According to r2SCAN, a Ga atom (bonded to 5 O; 2.92 Å from the defect) at an O vacancy holding one H (charge +1; as H on metal; the missing O was bonded to 1 In and 2 Zn; nearest metals Zn at 1.5 Å, Zn at 1.6 Å, In at 2.5 Å, Ga at 2.9 Å and Zn at 3.4 Å) in reduced-density amorphous InGaZnO4 (ρ = 5.53 g cm⁻³) (remark: not checked against measurements; a learned potential made the glass; without the cell's charged background, about 0.2 eV higher per unit of positive charge; with the core hole its sign may differ) has a Ga 1s binding energy shift without final-state effects, relative to the Ga average in the defect-free film of 0.33 eV and a change in the atom's initial-state Ga 1s binding energy on introducing the defect of -0.11 eV. At the r2SCAN level, a Ga atom (neighbours O at 1.85, 1.89, 1.95 and 2.02 Å; H at 1.64 Å; nearest metal Ga at 3.17 Å; 1.64 Å from the defect) at interstitial H (charge -1; as H on metal; nearest metals Ga at 1.6 Å, Ga at 1.7 Å, Ga at 2.5 Å, Ga at 2.6 Å and Ga at 3.2 Å) in a-Ga2O3 (remark: not checked against measurements; a learned potential made the glass; usually not the lowest form at this charge; without the cell's charged background, about 0.2 eV higher per unit of positive charge; with the core hole its sign may differ) shows a Ga 1s binding energy shift without final-state effects, relative to the Ga average in the defect-free film of -0.08 eV and a change in the atom's initial-state Ga 1s binding energy on introducing the defect of -0.19 eV.